Calculated properties

Q: What does PBEsol give for Ba1 La1 Mn1 O4 [I4mm]?
A: The total magnetic moment per atom is 0.55 μB per atom.